DFT results

Formula; Space group; Case; Method; Density of states within about 0.2 eV of the Fermi level [states/eV per atom]; Mean Fermi velocity [10⁵ m/s]
TiNbN2; R-3m; on the lattice of TiVN2; SCAN; 0.354; 8.113